{"formula": "Cl3OP", "sg": "Pmn21", "case": "at 1.5 GPa", "xc": "r2SCAN+D3(BJ)", "calculated E_gap [eV]": 5.20}
{"formula": "O3Sc2", "sg": "C2/m", "case": "+3.6% shear strain between [001] and [010]", "xc": "HSE06", "calculated E_gap [eV]": 5.51, "measured": "unstrained O3Sc2 (Ia-3): band gap 5.7 eV"}
{"formula": "AsGa3P2", "sg": "Immm", "case": "on the lattice of In3P2As", "xc": "mBEEF", "calculated E_gap [eV]": 0.00}
{"formula": "S4VW", "sg": "Cm", "case": "on the lattice of WMoS4", "xc": "PBEsol+DMFT", "calculated E_gap [eV]": 0.00}
{"formula": "IrF3", "sg": "R-3c", "xc": "HSE06@PBE", "calculated E_gap [eV]": 2.99}
{"formula": "GeInSbTe4", "case": "2D slab", "xc": "HSE06@PBE", "calculated E_gap [eV]": 0.69}
{"formula": "B6CaO12Pb2", "sg": "R-3", "xc": "HSE06", "calculated E_gap [eV]": 5.65}
{"formula": "Nb3O5", "sg": "P1", "xc": "HSE06", "calculated E_gap [eV]": 0.40}